Simulation summary

Q: What does r²SCAN+rVV10 give for β-C2O4Zn?
A: The degree of elongation of the equilibrium particle shape is 2.941, the flatness of the equilibrium crystal habit is 1.05, the area fraction of the dominant facet family in the Wulff shape is 45 %, the ⟨γ⟩_Wulff is 0.51 J/m², the formation energy ΔE_f for a 5 nm crystallite is -1.322 eV atom⁻¹ and the degree of sphericity of the equilibrium crystal habit is 0.77.

Task: estimate the r²SCANh result for monoclinic O16S16SnZn31 [#5].
Answer: formation energy from the elements -1.25 eV atom⁻¹

Task: estimate the r²SCAN+rVV10 result for the orthorhombic S2Sc4Se(023) surface [#63].
Answer: specific surface energy 1.05 J/m²

Task: estimate the r2SCAN meta-GGA result for Ti6IrZn [Pm-3].
Answer: cell volume per atom 15.9 A^3/atom

Task: estimate the r²SCAN+rVV10 result for the triclinic Ga3MnN20O56(11-1) surface [#1] (remark: perhaps lowered by a distortion).
Answer: specific surface energy 0.20 J/m²

Task: estimate the PBE0 result for triclinic Al6Lu17MoO36 [#1].
Answer: crystal density 8.53 g/cm^3 and decomposition energy (negative if stable) 51 meV atom⁻¹

Q: What does r²SCAN+rVV10 give for GdHCl2 [P63/mmc]?
A: The magnetic moment per atom is 0.00 μ_B/atom.

Q: What does r2SCAN meta-GGA give for Zn7Be8ReS16 [P1]?
A: The crystal density is 3.75 g/cm^3, the decomposition energy (negative if stable) is 170 meV atom⁻¹ and the atomization energy per atom is 3.87 eV atom⁻¹.

Task: estimate the HSE06 hybrid DFT result for ZrOSe [P213].
Answer: magnetic moment per atom 0.00 μ_B/atom

Q: What does r²SCAN+rVV10 give for the rhombohedral ClIPt(13-41) surface [#166]?
A: The specific surface energy is 0.18 J/m².

Task: estimate the r2SCAN meta-GGA result for the (120) surface of Ca5LaGeSbN2 [Pmmm].
Answer: E_vac − E_F 2.96 eV

Q: What does r2SCAN meta-GGA give for monoclinic F40In7Mg8Ru [#5]?
A: The formation energy from the elements is -3.14 eV atom⁻¹.